* α-cristobalite SiO2(101) with 2.4 OSiMe3 and 2.4 OH per nm², Cl atom (bonded to Mo; accepting an H bond from O; one of 2 alike) of intact adsorbed MoCl5, coverage 0.61 per nm²: r²SCAN ΔSCF on r²SCAN+rVV10 geometries (remark: not checked against measurements; one of several forms of this termination) Cl 2p3/2 binding energy minus that of Cl bonded to H in gaseous HCl -3.67 eV, initial-state component of the Cl 2p3/2 binding energy shift with respect to Cl bound to H in gaseous HCl -0.76 eV, Cl 2p3/2 core-level shift minus its initial-state part, relative to Cl bonded to H in gas-phase HCl -2.91 eV
* dissociation of adsorbed RhH(CO)<sub>4</sub> to adsorbed RhH(CO)<sub>3</sub> and CO on the Rh(111) surface with NH preadsorbed at a coverage of 6.0 nm⁻², surface cell area 1.01 nm²: harmonic transition-state theory on RPBE//rev-vdW-DF2 (remark: a bond is so stretched that an adsorbate may be little more than its pieces; the layer rearranges into a higher form than its reference, and a lower one may exist; an adsorbed state may be short-lived; it may split as it lands; no saddle, as the path falls straight to the products; may be too fast, as any rise to the separated fragments isn't counted) log₁₀ of the forward rate constant k<sub>f</sub> (s⁻¹) at 200 °C 12.9, log₁₀ of the forward rate constant k<sub>f</sub> (s⁻¹) at 300 °C 12.9, log₁₀ of the forward rate constant k<sub>f</sub> (s⁻¹) at 400 °C 12.9